Computed values

At the harmonic transition-state theory on RPBE//rev-vdW-DF2 level, the reaction SiH3CH3* → CH3* + SiH3* on Si-terminated Mo3Si(110) precovered with 7.4 CH3 per nm² (1.35 nm² cell) (remark: the layer rearranges into a higher form than its reference, and a lower one may exist; the layer has a lower arrangement that the search missed; the reactant is unbound in this method, so this means little) shows a log10 k_fwd (s⁻¹) at 200 °C of 1.2, a log10 k_fwd (s⁻¹) at 300 °C of 3.2 and a log10 k_fwd (s⁻¹) at 400 °C of 4.6.

At the RPBE on r2SCAN geometries level, Na on Zr's site in amorphous Ni50Zr50 (mean over sites) (remark: not checked against measurements; a learned potential made the glass; only 2 sites gave a value) shows an E_f of the substitutional defect relative to bulk Na and bulk Zr of 1.90 eV.

At the LAK on r2SCAN geometries level, an O atom (bonded to 3 In and 1 Ga; 3.15 Å from the defect) at an O vacancy holding two H (charge 0; as two H on metals; the missing O was bonded to 3 In and 1 Ga; nearest metals In at 1.9 Å, In at 2.1 Å, Ga at 2.4 Å, In at 2.5 Å and In at 3.9 Å) in amorphous InGaO_x (In/Ga = 1/1) (remark: such values missed their lab check; a learned potential made the glass) shows a NQCC C_Q for ¹⁷O of -2.22 MHz.

According to PBEsol, Ti2AlC in P63/mmc (MAX-phase structure, in tension along [0001], other stresses relaxed) has a true tensile stress at 15% strain of 24.2 GPa, a true tensile stress at 17.5% strain of 25.6 GPa, a true tensile stress at 20% strain of 26.3 GPa, a true tensile stress at 22.5% strain of 26.7 GPa, a true tensile stress at 25% strain of 26.2 GPa and a true tensile stress at 27.5% strain of 25.4 GPa.

At the HSE06 level, a nearest-neighbor La_Zr–Va_O pair in ordered Hf₀.₅Zr₀.₅O₂ in Pc (an ordered alloy, in its lowest form at each charge) (remark: the supercell may bias an open shell's anisotropy; not checked against measurements) shows a CTL (0/-1) referenced to the valence band edge, cell volume changed hydrostatically by -1.5% of 4.588 eV, a CTL (0/-1) referenced to the valence band edge, cell volume changed hydrostatically by +1.5% of 4.548 eV, an ε(0/-1) − E_VBM at -2% biaxial (001) strain of 4.618 eV, an ε(0/-1) − E_VBM at +2% biaxial (001) strain of 4.533 eV, a (0/-1) charge transition level above the VBM at -1% strain under uniaxial stress along [100] of 4.543 eV and a (0/-1) charge transition level above the VBM at +1% strain under uniaxial stress along [100] of 4.587 eV.

At the r2SCAN ΔSCF level, a Ga atom (with a share of the trapped electrons; neighbours O at 1.85, 1.87 and 1.90 Å; nearest metal In at 2.79 Å; 1.66 Å from the defect) at an O vacancy with one H 3.7 Å away (charge -1; as H on metal; the missing O was bonded to 4 In; the metals nearest to the vacant site are Ga at 1.7 Å, In at 1.7 Å, In at 1.8 Å, In at 3.2 Å and Zn at 3.6 Å) in amorphous In-Ga-Zn-O (In:Ga:Zn = 4:1:1) (remark: not checked against measurements; a learned potential made the glass; it may ionize in a larger cell; metals trap two of the electrons, and in HSE06 such forms are almost never as stable as charge +1; without the cell's charged background, about 0.2 eV higher per unit of positive charge) shows a Ga 2p chemical shift in binding energy, referenced to the average of all Ga sites in the defect-free film of -0.64 eV.

At the PBEsol level, migration of the titanium interstitial in HfSiO₄ in I4₁/amd (path: the lowest for long-range travel along one line, charge +4) (remark: depends on the cell's size; a rival form or path lies close; not checked against measurements) shows a migration volume (positive if pressure raises the barrier) of 0.5 Å³, a slope of migration energy vs. tensile biaxial strain in the (001) plane of -66 meV/%, a minimum strain derivative of the migration barrier over orientations, uniaxial stress along [100] (tensile strain positive) of -97 meV/% and a maximum strain derivative of the migration barrier over orientations, uniaxial stress along [100] (tensile strain positive) of 34 meV/%.

According to ωB97M-V/SMD//B3LYP-D4, the third transition state in the aqueous cleavage of the Si-H bond of Si(SiH3)(OH)2-H (a cluster model of silicon) by NH2O⁻ (3 further explicit waters, etchant at 1 mol/L, associative path; at this point: H transfer) has an IAO partial charge of the central Si of 1.48 e and an IAO atomic charge on the departing H atom of -0.43 e.

According to transition-state theory on r2SCAN+rVV10, the reaction O-P(NMe2)2* + H2O → O-P(NMe2)(OH)* + HNMe2 (co-reactant's ligand exchange; following O-H* + P(NMe2)3 → O-P(NMe2)2* + HNMe2; the grafted P is bonded to one O of the surface) on α-cristobalite SiO2(101) with 4.9 single silanols per nm² (1.63 nm² cell) (remark: this method missed its lab check on barriers; a higher saddle may lie on the way; a lower path may exist) has a log10(kf/s⁻¹) at 300 °C starting from the adsorbed pre-reaction complex of -0.6 and a log10(kf/s⁻¹) at 400 °C starting from the adsorbed pre-reaction complex of 1.5.

According to RPBE, C interstitial at the coincidence-site interface between θ-CuAl₂(001) (Al-terminated) and WC-type TaN(0001) (Ta-terminated) (one solute atom per 1.08 nm², matched at 3:15 surface cells, rotated by 15°, TaN strained by 0.1% and -3.7%) (remark: the same calculation in r2SCAN missed its lab check; an idealized interface, with no sites tried inside the TaN; the fracture surfaces are metastable; may depend strongly on the coverage; the conductor would break within itself first) has a solute-induced change in the work of separation per solute atom in the Rice-Wang model, solute on the TaN side after fracture (negative = embrittling) of -1.03 eV.

At the DD-r2SCAN level, Mo_Cd in CdTe (net spin 3 μB at charge +1 and 4 μB at charge 0) (remark: such barriers missed their lab check, and real ones can be far lower) shows a Marcus barrier height for electron trapping at the defect with charge +1 of 0.18 eV and a Marcus-theory energy barrier to hole capture, initial charge 0 of 0.39 eV.

According to PBEsol, vacancy-mediated indium diffusion on the carbon sublattice in diamond (C) (path: the lowest for long-range travel, charge -2) (remark: depends on the cell's size) has an activation barrier for hopping of 9.70 eV.

According to r2SCAN, MgZnO₂ (Pmc2₁) with 12.5% W substitution for Zn (2.6×10²¹ cm⁻³) (ordered alloy, periodic array of neutral dopants, at the undoped r2SCAN lattice, site symmetry m, no spin-orbit coupling) (remark: not checked against measurements; the host is distorted throughout the cell; another form is close in energy, and other methods may prefer it; the conduction band edge is ill-defined) has a doping-induced shift of the lowest majority-spin CBM sublevel of -1.558 eV, a spectral weight of the lowest level arising from conduction-band-edge splitting in the majority-spin channel of 33 %, a change in energy on doping of the second-lowest component of the split majority-spin conduction band edge of -0.112 eV, a spectral weight of level 2 (second-lowest in energy) of the split conduction band edge, majority spin of 8 %, a ΔE on doping of the third-lowest level into which the CB edge splits, majority spin of 1.481 eV and a spectral weight of the third-lowest level into which the conduction band edge splits, majority spin of 42 %.

According to r2SCAN+rVV10, the band of the Hf-N stretch of N bonded to two C and Hf (mixed with the rock of CH3 bonded to N; one mode per cell) at the reacting site after the step N-H* + Hf(NMe2)4 → N-Hf(NMe2)3* + HNMe2 on β-Si₃N₄(0001) with 6.0 NH₂/nm² and 6.0 NH/nm² (1.5 nm² cell) (remark: the product may have lower forms; less sure, as it couples to atoms that were held) has a contrib. of named motion to band of 37 %.

According to DD-r2SCAN, Sr_La in rhombohedral LaAlO₃ (net spin 2 μB at charge +1 and 1 μB at charge 0) has a charge-state transition level (+/0) referenced to the VBM of 0.53 eV and a charge-state transition level (+/0) under the CBM of 5.72 eV.

At the RPBE on rescaled rev-vdW-DF2 geometries level, interstitial S in the subsurface of Si-terminated NiSi₂(111) (2.0 S atoms/nm², most stable site 2.58 to 5.16 Å deep) (remark: the same calculation in rev-vdW-DF2 missed its lab check on pure metals; a whole plane shifted sideways, so it may depend on the slab's size) shows a ΔE_abs of S vs. gas-phase H₂S − H₂ (negative = exothermic) of 3.67 eV and an energy relative to the adsorbed state S* of 4.22 eV.

According to r2SCAN, a Zn atom (neighbours O at 1.92, 1.99, 2.05 and 2.45 Å; H at 1.72 Å; nearest metal Ga at 2.99 Å; 1.72 Å from the defect) at an O vacancy holding one H (charge 0; as H on metal; the missing O was bonded to 2 In, 1 Ga and 1 Zn; nearest metals In at 2.0 Å, Zn at 2.2 Å, Ga at 2.4 Å, In at 2.9 Å and Ga at 3.5 Å) in amorphous In-Ga-Zn-O (In:Ga:Zn = 2:3:1) (remark: not checked against measurements; a learned potential made the glass; it may ionize in a larger cell; the isotropic part lacks core polarization; this form is never the stable one in HSE06) has a ⁶⁷Zn isotropic hyperfine parameter A_iso of 12.3 MHz, a smallest-magnitude ⁶⁷Zn A-tensor principal component of 10.3 MHz, an intermediate-magnitude principal value of the ⁶⁷Zn hyperfine tensor of 11.1 MHz and a ⁶⁷Zn hyperfine principal value (largest in magnitude) of 15.5 MHz.

At the HSE06 level, a nearest-neighbor Al_La–Ge_La pair in hexagonal La₂O₃ (charge 0, spin 1/2, about C1 symmetry, nucleus: O with 5 La at 2.43 to 2.80 Å, 3.11 Å from the atom with the most spin, mean of 2 alike) (remark: this charge is never the stable one) shows a p-projected spin magnetization within the atom's PAW sphere of 0.025 electrons.

According to HISS, a nearest-neighbor S_C–Hᵢ pair in 4H-SiC (on the quasi-cubic site of C, net spin 0 μB at charge +3 and 1 μB at charge +2) (remark: it has rearranged away from the named sites; one charge is never the lowest (negative U); the pair isn't bound at some charges; this method missed its lab check) has a charge-state transition level (3+/2+) referenced to the VBM of 1.94 eV and a charge-state transition level (3+/2+) under the CBM of 1.74 eV.

According to harmonic transition-state theory on RPBE//rev-vdW-DF2, the reaction Ti(N(CH3)2)3(Cp)* + H* → Ti(N(CH3)2)3* + CpH* on Si-terminated C54-TiSi2(111) precovered with 13.2 H per nm² (1.82 nm² cell) (remark: the surface itself rearranges; the layer rearranges into a lower form than its reference; the layer has a lower arrangement that the search missed; the search may have missed a lower arrangement of the layer; may include a further rebuilding of the surface; the barrier may be too low, as DFT didn't follow the whole path; only an estimate, as no saddle converged; may be too fast, as any rise to the separated fragments isn't counted) has a log10(kf/s⁻¹) at 200 °C, per site at unit coverages of -4.6, a log10(kf/s⁻¹) at 300 °C, per site at unit coverages of -1.6 and a log10(kf/s⁻¹) at 400 °C, per site at unit coverages of 0.5.

According to HSE06, Ga on In's site next to Zn on In's site in bixbyite In2O3 in Ia-3 (charge 0, spin 1/2, on the In site with 6 O at a mean 2.18 Å and the In site with 6 O at a mean 2.19 Å, about C1 symmetry, nucleus: In with 6 O at 2.13 to 2.27 Å, 4.83 Å from the atom with the most spin) (remark: a lower, rearranged state exists; the sign means little, as η is near 1) has a ¹¹⁵In nuclear quadrupole coupling constant of 99.4 MHz and a quadrupole asymmetry parameter of 0.95.

According to r2SCAN, an In atom (bonded to 5 O; 3.69 Å from the defect) at an O vacancy (charge 0; the missing O was bonded to 1 In and 2 Zn; nearest metals Zn at 1.7 Å, In at 1.8 Å, Zn at 2.4 Å, In at 3.5 Å and In at 3.5 Å) in amorphous InZnO_x (In/Zn = 2/1) (remark: not checked against measurements; a learned potential made the glass; includes a lasting rearrangement of the glass; with the core hole its sign may differ) has an initial-state indium 1s core-electron binding energy minus its mean value in the film without defects of 0.06 eV and an initial-state contribution to the In 1s binding energy shift, referenced to the same atom with no defect present of -0.30 eV.

At the rev-vdW-DF2 level, Co(acac)2 adsorbed on Si-terminated CoSi2(111) precovered with 2.7 acac per nm² (1.49 nm² cell, acac: acetylacetonate) (remark: an adsorbed state may be short-lived; the search may have missed a lower arrangement of the layer) shows a net QTAIM charge on the adsorbate of -0.25 e, a change in surface work function after adsorption of 0.59 eV and an upper end of the adsorbate's harmonic vibrational spectrum of 3095 cm⁻¹.

At the B3LYP-D4/C-PCM level, intermediate, Si-O cleavage in Si(CH₃)(OH)₂-OSiH₃ by HF₂⁻ (aq), low-k OSG cluster model (1 further explicit water, etchant at 1 mol/L, associative path; at this point: adduct) shows a silicon–oxygen separation along the bond to the leaving group of 1.836 Å, a length of the new Si-F bond of 1.761 Å and an entering group–reaction centre–leaving group bond angle of 174 deg.